Calculated properties

[rev-vdW-DF2] AlHF adsorbed on Al-terminated D023-ZrAl₃(110): d_min(Al–Zr), adsorbate Al to surface Zr = 2.79 Å, shortest Al(adsorbate)–Al(surface) bond length = 2.84 Å, d_min(F–Al), adsorbate F to surface Al = 1.88 Å, adsorbate Al–F bond length = 1.87 Å, adsorbate Al–H bond length = 1.60 Å
[HSE] sapphire (Al₂O₃), C–F defect pair (C_Al–F_O), charge +3, spin 1/2, about C1 symmetry, nucleus: Al with 5 O at 1.80 to 1.92 Å, 1.9 Å from the atom with the most spin (remark: the isotropic part lacks core polarization): ²⁷Al isotropic hyperfine coupling constant = -17.6 MHz, axial part b of the aluminum-27 hyperfine interaction (A∥ = A_iso + 2b) = 1.08 MHz
[TASK] vacancy on the Si site near the interface of SiO₂ and relaxed Si₀.₂₅Ge₀.₇₅ (001), 0.2 Å into the amorphous SiO2 from interface 1, at a site bonded to 2 O + 2 Si (remark: one site in one model; a metastable level in HSE06; the defect moves or rebonds away from this site; includes a wider rearrangement of the stack; not converged with the cell's size; the same calculation in HSE06 missed its lab check): energy of the -1/-2 transition level relative to the valence-band edge of Si₀.₂₅Ge₀.₇₅ = 0.53 eV
[HSE06 at r2SCAN's lattice] zinc-blende InP (F-43m), S on P's site next to interstitial H, charge 0, C3v symmetry, local vibrational mode: the highest of 4 found about its light atoms, mainly a stretch of In-H (remark: the structure may be metastable in r2SCAN; rough, as the stretch pulls hard on its neighbours): harmonic mode frequency ω (64-site supercell, Brillouin zone sampled at one point) = 1357 cm-1
[PBEsol on rescaled r2SCAN geometries] HfC (Fm-3m), B bound to the Hf vacancy, B next to 4 C, host C displaced off the lattice sites (remark: not checked against measurements; the lone vacancy reconstructs, with host C displaced off the lattice sites): ZPE-uncorrected E_bind(B_i–vacancy) with attraction taken as positive = 5.19 eV, zero-point-corrected vacancy binding energy E_bind of interstitial B (ZPE from r2SCAN, positive when binding is favorable) = 5.22 eV
[DD-PBE0 on HSE06 geometries] MgO (Fm-3m), Sc on Mg's site next to a vacancy of O, charge 0, spin 1/2, about C2v symmetry: total net spin on magnesium atoms = 0.17 electrons, total net spin on oxygen atoms = 0.15 electrons, total net spin on scandium atoms = 0.68 electrons
[PBEsol ΔSCF on r2SCAN+rVV10 geometries] clean (111) surface of platinum, surface Pt atom (bonded to 9 Pt, and to W of the adsorbate; 0.1 Å above the adsorbate-free surface's top heavy atom; one of 3 alike) beside the adsorbed product of the step WCl4* → WCl3* + Cl* (earlier: WCl5 dissociates at its bond to Cl), coverage 0.94 per nm² (remark: its lab check passed, but had no case like this; the program warned about the relaxation's electronic state; the product may have lower forms): Pt 4f7/2 binding energy (referenced to the Fermi level, calibrated to one measured line) = 71.37 eV, Pt 4f7/2 core-level shift with respect to the substrate line = 0.31 eV
[ωB97X-D3(BJ)] gas-phase abstraction Rh(EtCp)(CO)2 + Br → Rh(cyclo[C(CHCH3)CHCHCHCH])(CO)2 + HBr: entropy of activation at 298 K with respect to the free reactants (doublet channel, 1 bar standard state) = -117.5 J/(mol K), ΔZPVE from the separated reactants to the doublet TS = -19.6 kJ/mol